Calculated properties

Compound  System  Method  Remark  Core-level C 1s binding-energy shift (relative to C bonded to H, 2 C and Hf in gaseous Hf(MeCp)2Me(OMe), a mean over 8 such atoms) [eV]
bare Cu2O(111)  C atom (in C13H17HfO; bonded to H, 2 C and Hf; one of 8 alike) of reacted Hf(MeCp)2Me(OMe) (split into C13H17HfO (on O) and CH3 (on Cu)), coverage 0.81 per nm²  HSE06 ΔSCF on r2SCAN+rVV10 geometries  not checked against measurements; another termination may be more stable; the surface is metastable, as it has a lower form; includes a rearrangement of the slab; other products may be lower  0.03